DFT results

the study of doping limits (r²SCAN, against HSE06's band edges) run on MgIn2O4 (magnesium indium oxide) (P4_122, #91) finished: p-type Fermi level limit above E_v = 2.01 eV, n-type doping limit below the CBM = -0.77 eV
the study of doping limits (r²SCAN, against HSE06's band edges) run on Mg3ZnS4 (I-42m) finished: p-type Fermi level limit above E_v = 0.38 eV, n-type doping limit below the CBM = 0.12 eV
the study of doping limits (r²SCAN, against HSE06's band edges) run on SrCa2O3 (strontium calcium oxide) (P-3m1, #164) finished: p-type Fermi level limit above E_v = 0.09 eV, n-type doping limit below the CBM = 0.11 eV
the study of doping limits (r²SCAN+rVV10, against HSE06's band edges) run on In2TeS2 (R3m) finished: p-type Fermi level limit above E_v = 0.38 eV, n-type doping limit below the CBM = -0.16 eV
the study of doping limits (r²SCAN, against HSE06's band edges) run on CuBSeS (I2_12_12_1, #24) finished: p-type Fermi level limit above E_v = -0.74 eV, n-type doping limit below the CBM = 1.77 eV
the study of doping limits (r²SCAN, against HSE06's band edges) run on Ba2Cu2ZrSe5 (barium copper zirconium selenide) (C2/m, #12) finished: p-type Fermi level limit above E_v = -0.32 eV
the study of doping limits (r²SCAN, against HSE06's band edges) run on MgLa4Si3O13 (P6_3, #173) finished: p-type Fermi level limit above E_v = 2.70 eV, n-type doping limit below the CBM = 1.15 eV
the study of doping limits (r²SCAN, against HSE06's band edges) run on Y2CS (P6_3/mmc, #194) finished: p-type Fermi level limit above E_v = 0.56 eV, n-type doping limit below the CBM = -1.08 eV